First-principles data

* CrIr₃ (space group P6₃/mmc): DFT (PBEsol) density of states within about 0.4 eV of the Fermi level 0.817 states/eV per atom, spin polarisation near the Fermi level 15.39 %, shear modulus (Hill average) 205.1 GPa, Young's modulus (Hill average) 515.6 GPa, elastic constant C11 652.3 GPa, elastic constant C12 204.3 GPa
* Al₃LaSi (space group I4mm), neutral La vacancy, calculated in a cell of 25 atoms: DFT (r2SCAN) density of states within about 0.4 eV of the Fermi level 0.421 states/eV per atom